DFT results

Within DFT-r2SCAN, Cl substituting for Se in AgZn2GaSe4 (space group I-42m) (1 in 16) is found to have an energy of substitution of 0.98 eV.